DFT results

According to r2SCAN ΔSCF on r2SCAN+rVV10 geometries, an In atom (in C2H8HfInO3; bonded to 2 C and 2 O) of the adsorbed product of the step Hf-O-H* + InMe3 → Hf-O-InMe2* + CH4 (earlier: HfCl4 binds at O-H and loses Cl as HCl, then H2O replaces the grafted group's Cl with OH, releasing HCl (three times)) on α-cristobalite SiO2(101) surface with 4.9 single silanol groups per nm² (adsorbed at a surface density of 0.61 × 10¹⁴ per cm²) (remark: not checked against measurements; the product may have lower forms) has a binding-energy shift ΔE_B of the In 3d5/2 peak from In with 3 C neighbours in trimethylindium vapour of 0.06 eV, an initial-state part of the In 3d5/2 shift (relative to In bonded to 3 C in gaseous InMe3) of 0.68 eV and a final-state (screening) part of the In 3d5/2 shift (relative to In bonded to 3 C in gaseous InMe3) of -0.62 eV.

At the PBEsol ΔSCF on r2SCAN+rVV10 geometries level, a surface In atom (bonded to 3 P, and to O of the adsorbate; 0.5 Å below the adsorbate-free surface's top heavy atom) beside intact adsorbed MeOH on bare (110) face of InP (adsorbed at a surface density of 0.68 × 10¹⁴ per cm²) (remark: its lab check passed, but had no case like this) shows an In 3d5/2 binding energy shift relative to the substrate peak of 0.11 eV.